DFT results

CC(O)CCHO* + O* -> CC(O)CCO* + OH* on Ir (100)
functional: rev-vdW-DF2
remark: this method missed its lab check; a much lower path may exist
Ea relative to separately adsorbed reactants: 1.43 eV

GaN(10-10), with one F on each top Ga and one H on each top N, Hf atom (in Cl4Hf; bonded to 4 Cl, and to 2 F of the surface) of reacted HfCl4 (turned into Cl4FHf (with F from the slab, on F and Ga)), coverage 1.01 per nm²
functional: r2SCAN+rVV10
remark: other products may be lower
Hf-Cl bond length (min): 2.31 Å
largest bonded Hf–Cl distance: 2.89 Å
min. Hf-F bond length (to surface): 1.95 Å
Hf-F bond length to surface (max): 2.22 Å
height h above the top non-H atom of the adsorbate-free slab: 1.9 Å

B-Nb2O5 (C2/c), Sn on Nb's site
functional: HSE06
remark: the host's gap is unsure; not checked against measurements
transition level ε(+/-) measured from the VBM: 1.13 eV
transition level ε(+/-) measured down from the CBM: 2.95 eV

clean Si0.5Ge0.5(100)-p(2×2) with buckled dimers, adsorbed atomic O, adsorbate coverage of 0.82 per nm²
functional: r2SCAN on r2SCAN+rVV10 geometries
remark: one random arrangement of the alloy; a bond of the surface opens
change in the vacuum energy level from the adsorbate-free to the adsorbate-covered surface: 0.00 eV

zinc-blende ZnS(110), with one H2S for each top Zn, a third of them split into SH and H, etch step *Zn + *SH + HCl(g) + H2O(g) → *Zn-Cl + H2O(g) + H2S(g) (HCl turning SH into H2S, with H2O as the proton's relay), 1.22 nm² cell
functional: HSE06-D3(BJ)//r2SCAN+rVV10
remark: not checked against measurements; the reference surface relaxed to a lower form
co-adsorption energy of both molecules before reaction (negative if bound): -0.72 eV
reaction energy from the separated reactants to the separated products: -0.31 eV
E_rxn at the best site found, isolated reactants to isolated products: -0.33 eV
energy change from the separated reactants to the products as adsorbed, desorption not included: -0.29 eV

amorphous In-Zn oxide (In:Zn = 1:3), O atom (bonded to 4 In; 3.89 Å from the defect) at interstitial H (charge +1; as a hydroxyl; nearest metals Zn at 2.3 Å, Zn at 2.4 Å, In at 2.7 Å, Zn at 2.9 Å and Zn at 3.2 Å)
functional: LAK on r2SCAN geometries
remark: such values missed their lab check; a learned potential made the glass; includes a lasting rearrangement of the glass
¹⁷O QCC (C_Q): 2.10 MHz

HfZrO4 (Pc), Al on Zr's site next to W on Hf's site, polar orthorhombic phase, Hf and Zr in alternate (001) planes, charge 0, spin 1/2, about C1 symmetry, nucleus: Zr with 7 O at 2.03 to 2.31 Å, 3.45 Å from the atom with the most spin
functional: HSE06
remark: hardly checked against measurements for such a metal; the isotropic part is numerically unsure by about 3 MHz; the isotropic part lacks core polarization
⁹¹Zr principal hyperfine coupling constant of smallest magnitude: -7.91 MHz
intermediate-magnitude principal value of the ⁹¹Zr hyperfine tensor: -8.65 MHz
A(⁹¹Zr) principal value (largest in magnitude): -9.93 MHz

wurtzite AlN (P63mc), C on N's site next to Ca on Al's site, charge +1, spin 1/2, about Cs symmetry, nucleus: Al with 4 N at 1.86 to 1.94 Å, 1.94 Å from the atom with the most spin
functional: HSE06
remark: this charge is never the stable one; the isotropic part lacks core polarization
²⁷Al isotropic hyperfine coupling constant: -22.1 MHz
²⁷Al anisotropic hyperfine constant b (A∥ = a + 2b): 0.94 MHz

Se-doped β-Ga2O3 (C2/m, 1.11% of O sites substituted, 6.3×10²⁰ cm⁻³), periodic neutral doping, site next to 3 Ga atoms (1 tetrahedral), host r2SCAN lattice, without spin-orbit coupling
functional: LAK on r2SCAN geometries
remark: not checked against measurements
root-mean-square matrix element for electron scattering by dopants, multiplied by the cell volume, at wavevector transfer 0.56 Å⁻¹ and 0.92 eV from the band edge: 14 eV Å³

monoclinic ZrO2 (P21/c), Rh on Zr's site, charge -2, spin 1/2, about C1 symmetry, nucleus: Zr with 7 O at 1.98 to 2.27 Å, 3.26 Å from the atom with the most spin
functional: DD-PBE0 on HSE06 geometries
remark: hardly checked against measurements for such a metal; this charge is never the stable one; the isotropic part is numerically unsure by about 3 MHz; the isotropic part lacks core polarization
⁹¹Zr Fermi contact term A_iso: 1.88 MHz

a Ga vacancy near the interface of pseudomorphic In0.5Ga0.5As on InP(001), 2.3 Å into the In0.5Ga0.5As from interface 1, at a site bonded to 4 As
functional: HSE06
remark: one site in one model; the defect moves or rebonds away from this site; not converged with the cell's size; this method missed its lab check
U_eff (q = +2): -0.71 eV
U_eff (q = +1): 1.21 eV
U_eff (q = 0): 0.06 eV
U_eff (q = -1): -0.54 eV
U_eff (q = -2): 0.37 eV

Si vacancy with added 3 H near the interface of SiO2 on the polar faces of 4H-SiC, 0.7 Å inside 4H-SiC from interface 1, SiO2/4H-SiC on the (0001) Si face
functional: HISS
remark: one site in one model; the defect moves or rebonds away from this site; includes a wider rearrangement of the stack; the passivant doesn't stay bonded at the defect; its rebonding leaves an atom further out short of a bond; its depth differs with its charge; not checked against measurements
binding energy (positive if bound) relative to 3 free H atoms (Fermi level at the VBM of 4H-SiC): 8.32 eV
binding energy (positive if bound) relative to 3 free H atoms (Fermi level at mid-gap of 4H-SiC): 11.15 eV